{"compound": "double perovskite Ba₂EuSbO₆", "method": "r2SCAN0", "ΔE_f [eV atom⁻¹]": -2.77}
{"compound": "chromous sulfide", "space_group": "No. 15", "method": "PBE0", "local spin moment on Cr [Bohr magnetons]": 3.41, "expt.": "ordered moment 3.4 μB (for Cr, 77 K)"}
{"compound": "CsInTe₂", "space_group": "No. 15", "method": "MS2", "lattice parameter along the a axis [angstrom]": 12.483, "lattice parameter b [angstrom]": 12.483, "c [angstrom]": 18.278, "β [deg]": 99.72}
{"compound": "α-Zr", "space_group": "P63/mmc", "method": "BEEF-vdW", "bulk modulus B [GPa]": 95, "expt.": "bulk modulus 91 GPa (polycrystal, crystal bar)"}
{"compound": "L21 Ni₂VGa", "method": "rVV10", "ΔE_f [eV atom⁻¹]": -0.25}
{"compound": "monoclinic ZrO2", "space_group": "P21/c", "method": "r2SCAN+rVV10", "ΔE_f [eV atom⁻¹]": -3.80, "expt.": "formation enthalpy -261.5 kcal/mol (monoclinic, 298 K)"}
{"compound": "spinel CdCr2O4", "space_group": "Fd-3m", "method": "BEEF-vdW", "calculated E_gap [eV]": 1.57}
{"compound": "cubic CaTiO3", "space_group": "Pm-3m", "method": "r2SCAN+rVV10", "ΔE_f [eV atom⁻¹]": -3.44, "expt.": "CaTiO3 (perovskite, Pnma): formation enthalpy -1660.8 kJ/mol (298 K)"}